Calculated properties

Sr2LuRuO6 (P4/mmm, no. 123)
functional: GGA-PBEsol
remark: not the ground state
E_f: -2.38 eV per atom

TaW6Ru (P4/mmm, no. 123)
functional: vdW-DF3-opt1
E_f: 0.04 eV per atom

C6H2B2F2Se4 (P-1)
functional: PET-MAD-S 1.6+D3(BJ) (machine-learned potential)
E_f: -0.42 eV per atom

MgPbZn2Se4 (I-42m, no. 121)
functional: HSE06 hybrid DFT
E_f: -0.82 eV per atom

K2ZrTaS6 (Fm-3m, no. 225)
functional: rSCAN
remark: doubtful: it includes the strain energy of another functional's geometry
E_f: -1.34 eV per atom

Ba2In (P-62m)
functional: r2SCAN meta-GGA
E_f: -0.41 eV per atom

Ni5In2Bi (I4/mmm, no. 139)
functional: PET-OMat-S (machine-learned potential)
E_f: 0.11 eV per atom

TaPt6Sn (P4/mmm)
functional: optB88-vdW
E_f: -0.51 eV per atom

Zr5Al2B3 (R-3m, no. 166)
functional: MS1
remark: doubtful: it includes the strain energy of another functional's geometry
E_f: -0.39 eV per atom

Ba2LaAcO4I2 (Amm2, no. 38)
functional: HSE06 hybrid DFT
E_f: -2.97 eV per atom

BiTaSe4 (Pnna, no. 52)
functional: GGA-PBEsol
E_f: -0.37 eV per atom

Y3Sc3AsTe5 (Cm, no. 8)
functional: DFT-LDA
remark: doubtful: it includes the strain energy of another functional's geometry
E_f: -1.38 eV per atom

BaRa2Sc3Si3H3 (R3)
functional: PET-MAD-S 1.6 (machine-learned potential)
E_f: -0.51 eV per atom

PuCo2 (Fd-3m, no. 227)
functional: GGA-PBEsol
remark: doubtful
E_f: -0.29 eV per atom

CsKCa2P2 (P4mm, no. 99)
functional: RPA@r2SCAN
E_f: -0.92 eV per atom

Ta3CuAu2Zn6 (Cmmm, no. 65)
functional: PET-OMat-S (machine-learned potential)
E_f: -0.09 eV per atom

Sc2CuO4 (I4/mmm, no. 139)
functional: MACE-MPA-0 (machine-learned potential)
E_f: -2.66 eV per atom

Co2PtFe4 (I4mm, no. 107)
functional: r2SCAN meta-GGA
E_f: -0.16 eV per atom

SrAu4Sb4 (I4/m)
functional: PET-MAD-S 1.6 (machine-learned potential)
E_f: -0.30 eV per atom

CaAgAs (P-6m2, no. 187)
functional: RPA@r2SCAN
remark: doubtful: it includes the strain energy of another functional's geometry
E_f: -0.70 eV per atom

SrCuMnGe2 (C2, no. 5)
functional: GGA-PBEsol
remark: not the ground state
E_f: -0.32 eV per atom

Mg3S2Se (Cm)
functional: PET-OMAD-S+D3(BJ) (machine-learned potential)
E_f: -1.38 eV per atom

LaNbS4 (I41/a, no. 88)
functional: DFT-LDA
E_f: -1.45 eV per atom

CuBC4N4 (P-43m)
functional: DFT-LDA
remark: doubtful: it includes the strain energy of another functional's geometry
E_f: 0.23 eV per atom

SrCd2Sn2 (P21/m, no. 11)
functional: DFT-LDA
E_f: -0.40 eV per atom

CO (F-43m, no. 216)
functional: RPA@r2SCAN
remark: doubtful: it includes the strain energy of another functional's geometry
E_f: 2.37 eV per atom

La2YIn3Se6 (C2/m, no. 12)
functional: GGA-PBEsol
E_f: -1.30 eV per atom

Sc5Ag4In (P4/mmm, no. 123)
functional: GGA-PBEsol
E_f: -0.36 eV per atom

TiV2Ge2 (P4/mbm, no. 127)
functional: PET-MAD-S 1.6 (machine-learned potential)
E_f: -0.40 eV per atom

LiAgAlInS4 (I-4, no. 82)
functional: r2SCAN meta-GGA
E_f: -1.05 eV per atom

Pb4GaTaO8 (Cmmm, no. 65)
functional: MACE-MPA-0 (machine-learned potential)
E_f: -1.77 eV per atom

Zr3Ti3Sn2Pb (P-62m, no. 189)
functional: HSE06 hybrid DFT
E_f: -0.42 eV per atom